Computed values

Formula & Case & Method & Remark & Result \\
\hline
amorphous InGaZnO4 & O atom (bonded to 1 In and 3 Zn; 3.41 Å from the defect) at an O vacancy (charge 0; the missing O was bonded to 2 In, 1 Ga and 1 Zn; nearest metals In at 1.8 Å, Zn at 1.9 Å, Ga at 2.2 Å, In at 2.7 Å and Zn at 3.2 Å) & LAK on r2SCAN geometries & such values missed their lab check; a learned potential made the glass & ¹⁷O NMR quadrupolar coupling parameter C_Q 3.36 MHz \\
amorphous In-Ga-Zn oxide (In:Ga:Zn = 2:2:1) & O atom (bonded to 2 In and 1 Ga; 3.28 Å from the defect) at interstitial H (charge +1; as a hydroxyl; nearest metals Ga at 2.4 Å, In at 2.5 Å, Zn at 2.8 Å, Ga at 2.9 Å and In at 3.4 Å) & LAK on r2SCAN geometries & such values missed their lab check; a learned potential made the glass; the sign means little, as η is near 1 & ¹⁷O NMR quadrupolar coupling parameter C_Q -4.14 MHz \\
amorphous multicomponent oxide with In, Ga and Zn cations in a mole ratio of 4:2:3 & O atom (bonded to 2 In and 1 Ga at 1.86 to 2.10 Å), defect-free, quenched sample 6 & HSE06 on r2SCAN geometries & such values missed their lab check; a learned potential made the glass & ¹⁷O NMR quadrupolar coupling parameter C_Q 4.99 MHz \\
amorphous In-Ga-Zn oxide (In:Ga:Zn = 1:3:2) & O atom (bonded to 1 In, 1 Ga and 2 Zn; 3.84 Å from the defect) at interstitial H (charge +1; as a hydroxyl; nearest metals Ga at 2.3 Å, Zn at 2.7 Å, In at 2.7 Å, Ga at 2.9 Å and In at 2.9 Å) & r2SCAN & such values missed their lab check; a learned potential made the glass & ¹⁷O NMR quadrupolar coupling parameter C_Q 0.87 MHz; electric-field-gradient (EFG) asymmetry η 0.50 \\
amorphous multicomponent oxide with In, Ga and Zn cations in a mole ratio of 2:1:1 & O atom (bonded to 2 In and 1 Ga; to 2 In, 1 Ga and 1 Zn without the defect; 3.19 Å from the defect) at an O vacancy holding one H (charge +1; as H on metal; the missing O was bonded to 1 In, 1 Ga and 1 Zn; nearest metals Zn at 1.7 Å, In at 2.1 Å, Ga at 2.5 Å, Ga at 3.0 Å and Zn at 3.6 Å) & r2SCAN & such values missed their lab check; a learned potential made the glass; includes a lasting rearrangement of the glass & ¹⁷O NMR quadrupolar coupling parameter C_Q 5.88 MHz; electric-field-gradient (EFG) asymmetry η 0.24 \\
amorphous multicomponent oxide with In, Ga and Zn cations in a mole ratio of 5:1:3 & O atom (bonded to 1 In, 1 Ga and 2 Zn; 2.69 Å from the defect) at interstitial H (charge -1; as a hydroxyl; nearest metals Zn at 2.4 Å, In at 2.6 Å, In at 2.7 Å, In at 2.7 Å and In at 2.8 Å) & HSE06 on r2SCAN geometries & such values missed their lab check; a learned potential made the glass; it may ionize in a larger cell; metals trap two of the electrons, and in HSE06 such forms are almost never as stable as charge +1 & ¹⁷O NMR quadrupolar coupling parameter C_Q 2.23 MHz \\
amorphous multicomponent oxide with In, Ga and Zn cations in a mole ratio of 10:1:1 & O atom (neighbours In at 2.04 Å (which has 5 O), In at 2.22 Å (5 O), In at 2.24 Å (6 O); 2.84 Å from the defect) at an O vacancy holding one H (charge -1; as H on metal; the missing O was bonded to 4 In; nearest metals In at 2.2 Å, In at 2.4 Å, In at 2.5 Å, In at 2.6 Å and In at 2.6 Å) & r2SCAN & such values missed their lab check; a learned potential made the glass; it may ionize in a larger cell; metals trap two of the electrons, and in HSE06 such forms are almost never as stable as charge +1 & ¹⁷O NMR quadrupolar coupling parameter C_Q 4.37 MHz; electric-field-gradient (EFG) asymmetry η 0.58 \\
amorphous In-Zn-O with In:Zn = 5:1 & O atom (bonded to 3 In and 1 Zn; 3.53 Å from the defect) at interstitial H (charge +1; as a hydroxyl; nearest metals Zn at 2.6 Å, In at 2.7 Å, Zn at 2.8 Å, In at 2.9 Å and In at 3.2 Å) & LAK on r2SCAN geometries & such values missed their lab check; a learned potential made the glass & ¹⁷O NMR quadrupolar coupling parameter C_Q 4.68 MHz \\
amorphous multicomponent oxide with In, Ga and Zn cations in a mole ratio of 2:1:2 & O atom (bonded to 2 In, 1 Ga and 1 Zn at 1.85 to 2.31 Å), defect-free, quenched sample 2 & r2SCAN with semicore states & such values missed their lab check; a learned potential made the glass & ¹⁷O NMR quadrupolar coupling parameter C_Q 2.77 MHz \\
amorphous In-Zn-O with In:Zn = 1:1 & O atom (bonded to 1 In and 3 Zn; 3.38 Å from the defect) at an O vacancy (charge +2; the missing O was bonded to 1 In and 3 Zn; nearest metals Zn at 2.0 Å, Zn at 2.2 Å, Zn at 2.5 Å, In at 2.6 Å and Zn at 3.4 Å) & r2SCAN & such values missed their lab check; a learned potential made the glass & ¹⁷O NMR quadrupolar coupling parameter C_Q 2.45 MHz; electric-field-gradient (EFG) asymmetry η 0.87 \\
amorphous multicomponent oxide with In, Ga and Zn cations in a mole ratio of 1:1:4 & O atom (bonded to 1 Ga and 2 Zn; 2.94 Å from the defect) at an O vacancy (charge 0; the missing O was bonded to 2 Ga and 1 Zn; nearest metals Ga at 1.4 Å, Ga at 1.6 Å, Zn at 1.7 Å, Ga at 3.1 Å and Ga at 3.5 Å) & HSE06 on r2SCAN geometries & such values missed their lab check; a learned potential made the glass; the sign means little, as η is near 1 & ¹⁷O NMR quadrupolar coupling parameter C_Q -4.01 MHz \\
amorphous multicomponent oxide with In, Ga and Zn cations in a mole ratio of 3:1:1 & O atom (bonded to 3 In and 1 Ga; 2.35 Å from the defect) at an O vacancy (charge +2; the missing O was bonded to 2 In, 1 Ga and 1 Zn; nearest metals Zn at 2.1 Å, In at 2.4 Å, Ga at 2.5 Å, In at 2.7 Å and Zn at 3.3 Å) & HSE06 on r2SCAN geometries & such values missed their lab check; a learned potential made the glass; includes a lasting rearrangement of the glass & ¹⁷O NMR quadrupolar coupling parameter C_Q -3.33 MHz \\
amorphous multicomponent oxide with In, Ga and Zn cations in a mole ratio of 1:2:1 & O atom (bonded to 1 In, 2 Ga and 1 Zn; 2.91 Å from the defect) at an O vacancy holding one H (charge +1; as H on metal; the missing O was bonded to 3 Ga; nearest metals Ga at 1.7 Å, Ga at 2.7 Å, Zn at 3.2 Å, Ga at 3.3 Å and Zn at 3.5 Å) & HSE06 on r2SCAN geometries & such values missed their lab check; a learned potential made the glass & ¹⁷O NMR quadrupolar coupling parameter C_Q -2.52 MHz \\
amorphous Ga-Zn-O with Ga:Zn = 5:1 & O atom (bonded to 3 Ga at 1.91 to 1.95 Å), defect-free, quenched sample 1 & HSE06 on r2SCAN geometries & such values missed their lab check; a learned potential made the glass; the sign means little, as η is near 1 & ¹⁷O NMR quadrupolar coupling parameter C_Q 3.76 MHz \\
amorphous In-Ga-O with In:Ga = 3:1 & O atom (bonded to 2 In and 1 Ga at 1.86 to 2.15 Å), defect-free, quenched sample 4 & LAK on r2SCAN geometries & such values missed their lab check; a learned potential made the glass & ¹⁷O NMR quadrupolar coupling parameter C_Q 4.76 MHz \\
amorphous In-Ga-O with In:Ga = 1:2 & O atom (bonded to 2 In and 1 Ga at 1.81 to 2.18 Å), defect-free, quenched sample 2 & LAK on r2SCAN geometries & such values missed their lab check; a learned potential made the glass & ¹⁷O NMR quadrupolar coupling parameter C_Q 4.80 MHz \\
amorphous multicomponent oxide with In, Ga and Zn cations in a mole ratio of 1:1:2 & O atom (bonded to 1 In, 1 Ga and 2 Zn; 3.58 Å from the defect) at interstitial H (charge -1; as H on metal; nearest metals Ga at 1.7 Å, In at 1.9 Å, Zn at 2.7 Å, In at 3.1 Å and Zn at 3.2 Å) & r2SCAN & such values missed their lab check; a learned potential made the glass; usually not the lowest form at this charge & ¹⁷O NMR quadrupolar coupling parameter C_Q 2.66 MHz; electric-field-gradient (EFG) asymmetry η 0.41 \\
amorphous In-Ga-O with In:Ga = 1:1 & O atom (bonded to 3 In and 1 Ga; 2.51 Å from the defect) at an O vacancy (charge 0; the missing O was bonded to 3 In; nearest metals In at 1.7 Å, In at 1.9 Å, In at 2.6 Å, Ga at 3.4 Å and Ga at 3.5 Å) & LAK on r2SCAN geometries & such values missed their lab check; a learned potential made the glass & ¹⁷O NMR quadrupolar coupling parameter C_Q -2.17 MHz \\
amorphous multicomponent oxide with In, Ga and Zn cations in a mole ratio of 2:1:3 & O atom (bonded to 2 In, 1 Ga and 1 Zn at 1.86 to 2.35 Å), defect-free, quenched sample 1 & LAK on r2SCAN geometries & such values missed their lab check; a learned potential made the glass & ¹⁷O NMR quadrupolar coupling parameter C_Q -3.14 MHz \\
amorphous-phase Ga$_2$O$_3$ & O atom (bonded to 3 Ga; 3.75 Å from the defect) at interstitial H (charge -1; as H on metal; nearest metals Ga at 1.5 Å, Ga at 2.9 Å, Ga at 2.9 Å, Ga at 3.0 Å and Ga at 3.0 Å) & HSE06 on r2SCAN geometries & such values missed their lab check; a learned potential made the glass; usually not the lowest form at this charge; includes a lasting rearrangement of the glass & ¹⁷O NMR quadrupolar coupling parameter C_Q 5.95 MHz \\
amorphous-phase In$_2$O$_3$ & O atom (bonded to 3 In; to 4 In without the defect; 2.59 Å from the defect) at interstitial H (charge -1; as a hydroxyl; nearest metals In at 2.7 Å, In at 2.9 Å, In at 2.9 Å, In at 3.0 Å and In at 3.2 Å) & LAK on r2SCAN geometries & such values missed their lab check; a learned potential made the glass; the structure isn't a minimum in HSE06; it may ionize in a larger cell; metals trap two of the electrons, and in HSE06 such forms are almost never as stable as charge +1; includes a lasting rearrangement of the glass & ¹⁷O NMR quadrupolar coupling parameter C_Q -2.08 MHz \\
amorphous In-Zn-O with In:Zn = 2:1 & O atom (bonded to 2 In and 1 Zn; 2.61 Å from the defect) at an O vacancy holding one H (charge -1; as H on metal; the missing O was bonded to 3 In and 1 Zn; nearest metals Zn at 1.8 Å, In at 1.8 Å, In at 2.2 Å, Zn at 2.9 Å and In at 3.2 Å) & LAK on r2SCAN geometries & such values missed their lab check; a learned potential made the glass; it may ionize in a larger cell; metals trap two of the electrons, and in HSE06 such forms are almost never as stable as charge +1 & ¹⁷O NMR quadrupolar coupling parameter C_Q 3.36 MHz \\
amorphous multicomponent oxide with In, Ga and Zn cations in a mole ratio of 1:3:6 & O atom (bonded to 1 In, 1 Ga and 2 Zn; 3.08 Å from the defect) at interstitial H (charge -1; as a hydroxyl; nearest metals Zn at 2.4 Å, Zn at 2.7 Å, In at 2.7 Å, In at 2.7 Å and In at 2.8 Å) & HSE06 on r2SCAN geometries & such values missed their lab check; a learned potential made the glass; metals trap two of the electrons, and in HSE06 such forms are almost never as stable as charge +1; includes a lasting rearrangement of the glass & ¹⁷O NMR quadrupolar coupling parameter C_Q -2.10 MHz \\
amorphous In-Ga-Zn oxide (In:Ga:Zn = 4:1:1) & O atom (bonded to 3 In and 1 Zn at 2.06 to 2.29 Å), defect-free, quenched sample 2 & r2SCAN & such values missed their lab check; a learned potential made the glass & ¹⁷O NMR quadrupolar coupling parameter C_Q -3.45 MHz; electric-field-gradient (EFG) asymmetry η 0.31 \\